DFT results

Ta₃Ga₂ (P4/mbm, #127) was studied in DFT (r2SCAN), where its volume equals 16.4 Å^3/atom.
Mg₅In (Cm, #8) was studied in DFT (r2SCAN), where its E_f equals -0.04 eV per atom.
Within r²SCAN+U, YFe(BO₃)₂ (R32, #155) is found to have a computed direct gap E_g^dir of 2.80 eV.
Cu₂AlCrO₄ (R3̄m, #166) was studied in r²SCAN+U, where its maximum local magnetic moment equals 2.40 μ_B, its magnetic polarization J equals 0.00 T and its ferromagnetic stabilization energy relative to the lowest competing magnetic order equals -32 meV per magnetic atom.
Within PBE0, TlF (Pbcm, #57) is found to have a computed band gap of 4.84 eV.
Within DFT-PBE, K₂PtC₂ (P3̄m1, #164) is found to have an E_f of -0.10 eV per atom.
Within PBEsol+DMFT at 600 K with a fixed double counting, paramagnetic, MnFeGe₂ (P2₁, #4) (double counting: fixed, kelvin: 600) is found to have a DMFT-calculated electronic gap of the paramagnet of 0.0 eV, a local magnetic moment at long times in dynamical mean-field theory of 2.1 μ_B and an instantaneous local moment from dynamical mean-field theory of 2.70 μ_B.
Within r²SCAN+rVV10, Tl3VSe4 (I-43m) is found to have a compression modulus of 28 GPa.
Within DFT (r2SCAN), NaLi2ScS3 (P3m1) is found to have a computed band gap of 2.48 eV.
Within DFT-PBEsol, CaNi₂Si (Pmma, #51) is found to have an E_f of 0.01 eV per atom.
Within DFT-PBE, LiCoAl2 (Fm-3m) is found to have a volume of 12.6 Å^3/atom.
Within r²SCAN+U fit to orders, Monte Carlo, CoFe₂O₄ (Imma, #74) (transition: Curie) is found to have a Curie point from a fit to magnetic orderings of 725 K. In experiments on CoFe2O4 (spinel, Fd-3m), the Curie temperature is 793 K (approximate).